Calculated properties

Compound, Space group, Functional, Result
KLiO, I4/mmm, PBEsol, Voigt–Reuss–Hill shear modulus 9.97 GPa; Young's modulus (Voigt–Reuss–Hill average) 26.90 GPa; c11 44.21 GPa; c12 26.07 GPa; c13 17.86 GPa
MgZn6Se5Te2, R3m, MACE-MPA-0 (machine-learned potential), Voigt–Reuss–Hill shear modulus 20.28 GPa; Young's modulus (Voigt–Reuss–Hill average) 53.31 GPa; c11 78.82 GPa; c12 33.17 GPa; c13 27.38 GPa; c33 97.43 GPa
Li2RbSb, R-3m, MACE-MPA-0+D3(BJ) (machine-learned potential), Voigt–Reuss–Hill shear modulus 15.41 GPa; Young's modulus (Voigt–Reuss–Hill average) 37.72 GPa; c11 73.24 GPa; c12 17.15 GPa; c13 5.77 GPa; c33 27.70 GPa
CoO2Sr, P3121, rigid-ion Morse (force field), Voigt–Reuss–Hill shear modulus 22.88 GPa; Young's modulus (Voigt–Reuss–Hill average) 62.54 GPa; c11 120.0 GPa; c12 76.91 GPa; c13 56.66 GPa; c33 95.82 GPa
Cd2GaLiS4, I-42m, PET-OMat-S (machine-learned potential), Voigt–Reuss–Hill shear modulus 19.75 GPa; Young's modulus (Voigt–Reuss–Hill average) 51.92 GPa; c11 63.42 GPa; c12 35.78 GPa; c13 39.41 GPa; c33 63.22 GPa
HfMgNa2Te4, P2/m, PBEsol, "Voigt–Reuss–Hill shear modulus 19.10 GPa; Young's modulus (Voigt–Reuss–Hill average) 48.18 GPa; Voigt-Reuss-Hill Poisson ratio ν_VRH 0.261; polycrystalline longitudinal elastic wave velocity vl 3.248 km/s; speed of sound (shear waves, polycrystal) 1.847 km/s"
Pd3Pt, Cmmm, PET-OMAD-S (machine-learned potential), "Voigt–Reuss–Hill shear modulus 48.47 GPa; Young's modulus (Voigt–Reuss–Hill average) 135.6 GPa; Voigt-Reuss-Hill Poisson ratio ν_VRH 0.399; polycrystalline longitudinal elastic wave velocity vl 4.440 km/s; speed of sound (shear waves, polycrystal) 1.821 km/s; Debye temperature ΘD from the average sound velocity 251.0 K"
AgPb2S4Y, P2/m, PBEsol, "Voigt–Reuss–Hill shear modulus 26.91 GPa; Young's modulus (Voigt–Reuss–Hill average) 71.51 GPa; Voigt-Reuss-Hill Poisson ratio ν_VRH 0.329; polycrystalline longitudinal elastic wave velocity vl 3.976 km/s; speed of sound (shear waves, polycrystal) 2.008 km/s"